formula, symmetry, method, remark, cell volume per atom [Å³/atom]
tetragonal Ti₅In₄Ga, P4/mmm, SevenNet-0 (machine-learned potential), -, 18.4
AgSn, I4/m, r²SCAN+D3(BJ)-ATM, -, 22.2
cubic TaRuFeAl, F4̄3m, GGA-PBEsol, -, 13.5
monoclinic Mo₃WS₆, Pm, GFN1-xTB (tight binding), doubtful: it relaxed to a cell whose proportions differ from the given one's by over 8%, 18.1